DFT results

Calculations on an O atom (bonded to 1 In, 1 Ga and 2 Zn; 3.86 Å from the defect) at interstitial H (charge -1; as H on metal; nearest metals Ga at 1.6 Å, Ga at 2.0 Å, In at 2.6 Å, Zn at 3.5 Å and Zn at 3.5 Å) in InGaZnO4 (amorphous, quench rate = 270 K/ps) with LAK on r2SCAN geometries (remark: such values missed their lab check; a learned potential made the glass; usually not the lowest form at this charge) yield a ¹⁷O C_Q of 2.31 MHz.